Computed values

compound & case & theory & remark & result \\
\hline
reaction of Si(OH)₃(NHSi(OH)₃) with H₂O₂ in water to yield Si(OH)₃(NH₂) and Si(OH)₃(OOH) & undissociated solutes at 1 mol L⁻¹ in pure water, no explicit solvent molecules & PBE0-D3(BJ)/SMD//B3LYP-D4 & checked against only a few measurements & Gibbs energy of reaction at 25 °C -12.1 kJ/mol \\
the aqueous reaction H2O2 + Hf(OH)3(NHHfF3) → HfF3(OOH) + Hf(OH)3(NH2) & undissociated molecules at 1 mol/L in pure water, no explicit solvent & ωB97M-V/SMD//B3LYP-D4 & checked against only a few measurements & Gibbs energy of reaction at 25 °C -57.0 kJ/mol; electronic energy of reaction -50.7 kJ/mol \\
HF + Ge(OH)$_2$(GeH$_3$)(OGeH$_3$) reaction yielding GeH$_3$(OH) + GeF(OH)$_2$(GeH$_3$) in water & in pure water, 1 M undissociated molecules, continuum solvation only & DLPNO-CCSD(T)/CBS//B3LYP-D4 plus ωB97M-V/SMD solvation & checked against only a few measurements; the continuum hydrates HF too weakly & Gibbs energy of reaction at 25 °C -28.6 kJ/mol \\
the aqueous reaction H2O + In(NH2)2(NH3)(NHIn(NH2)2(NH3)) → In(OH)(NH2)2(NH3) + In(NH2)3(NH3) & undissociated molecules at 1 mol/L in pure water, no explicit solvent & r2SCAN-D4/SMD//B3LYP-D4 & checked against only a few measurements & Gibbs energy of reaction at 25 °C -24.8 kJ/mol \\
the aqueous reaction HF + Ge(OH)(SiH3)3 → H2O + GeF(SiH3)3 & undissociated molecules at 1 mol/L in pure water, no explicit solvent & PBE0-D3(BJ)/SMD//B3LYP-D4 & checked against only a few measurements; the continuum hydrates HF too weakly & Gibbs energy of reaction at 25 °C -28.8 kJ/mol \\
HF + Al(OH)$_2$(NH$_2$)(H$_2$O) reaction yielding NH$_3$ + AlF(OH)$_2$(H$_2$O) in water & in pure water, 1 M undissociated molecules, continuum solvation only & ωB97M-V/SMD//B3LYP-D4 & checked against only a few measurements; the continuum hydrates HF too weakly & Gibbs energy of reaction at 25 °C -31.3 kJ/mol; electronic energy of reaction -27.0 kJ/mol \\
Si(OH)$_3$(SiH$_2$CH$_3$) + HF reaction yielding SiH$_3$(CH$_3$) + SiF(OH)$_3$ in water & in pure water, 1 M undissociated molecules, continuum solvation only & ωB97M-V/C-PCM//B3LYP-D4 & checked against only a few measurements & Gibbs energy of reaction at 25 °C -169.3 kJ/mol \\
H$_2$O$_2$ + SiF(OH)$_2$(GeH$_3$) reaction yielding H$_2$O + SiF(OH)$_2$(OGeH$_3$) in water & in pure water, 1 M undissociated molecules, continuum solvation only & r2SCAN-D4/SMD//B3LYP-D4 & checked against only a few measurements & Gibbs energy of reaction at 25 °C -462.8 kJ/mol \\
aqueous reaction H3PO4 + Sc(OH)2(NHScF2(H2O))(H2O) → ScF2(OP(O)(OH)2)(H2O) + Sc(OH)2(NH2)(H2O) & in pure water, 1 M undissociated molecules, continuum solvation only & DLPNO-CCSD(T)/CBS//B3LYP-D4 plus ωB97M-V/SMD solvation & checked against only a few measurements & Gibbs energy of reaction at 25 °C -96.4 kJ/mol \\
Br$_2$ + Zn(OH)(TeH)(H$_2$O)$_2$ reaction yielding TeHBr + ZnBr(OH)(H$_2$O)$_2$ in water & in pure water, 1 M undissociated molecules, continuum solvation only & ωB97M-V/SMD//B3LYP-D4 & checked against only a few measurements & Gibbs energy of reaction at 25 °C -168.8 kJ/mol; electronic energy of reaction -168.6 kJ/mol \\
HF + SiF(OH)(GeH$_3$)$_2$ reaction yielding SiF$_2$(OH)(GeH$_3$) + GeH$_4$ in water & in pure water, 1 M undissociated molecules, continuum solvation only & PBE0-D3(BJ)/SMD//B3LYP-D4 & checked against only a few measurements; the continuum hydrates HF too weakly & Gibbs energy of reaction at 25 °C -124.4 kJ/mol \\
NH$_2$OH + GeH(GeH$_3$)$_3$ reaction yielding GeH(GeH$_3$)$_2$(ONH$_2$) + GeH$_4$ in water & in pure water, 1 M undissociated molecules, continuum solvation only & LC-ωPBE-D3(BJ)/SMD//B3LYP-D4 & checked against only a few measurements & Gibbs energy of reaction at 25 °C 24.4 kJ/mol \\
SiH(CH$_3$)$_2$(OSiH$_3$) + H$_2$O reaction yielding SiH(OH)(CH$_3$)$_2$ + SiH$_3$(OH) in water & in pure water, 1 M undissociated molecules, continuum solvation only & ωB97M-V/C-PCM//B3LYP-D4 & checked against only a few measurements & Gibbs energy of reaction at 25 °C 7.0 kJ/mol \\
CH$_3$C(O)OOH + SiF$_3$(SiF$_3$) reaction yielding CH$_3$COOH + SiF$_3$(OSiF$_3$) in water & in pure water, 1 M undissociated molecules, continuum solvation only & LC-ωPBE-D3(BJ)/SMD//B3LYP-D4 & checked against only a few measurements & Gibbs energy of reaction at 25 °C -574.8 kJ/mol \\
CH$_3$C(O)OOH + Ge(GeH$_3$)$_2$(OGeH$_3$)$_2$ reaction yielding CH$_3$COOH + Ge(GeH$_3$)(OGeH$_3$)$_3$ in water & in pure water, 1 M undissociated molecules, continuum solvation only & ωB97M-V/C-PCM//B3LYP-D4 & checked against only a few measurements & Gibbs energy of reaction at 25 °C -380.3 kJ/mol \\
the aqueous reaction HF + Si(OH)3(OGeF3) → Si(OH)4 + GeF4 & undissociated molecules at 1 mol/L in pure water, no explicit solvent & LC-ωPBE-D3(BJ)/SMD//B3LYP-D4 & checked against only a few measurements; the continuum hydrates HF too weakly & Gibbs energy of reaction at 25 °C -3.4 kJ/mol \\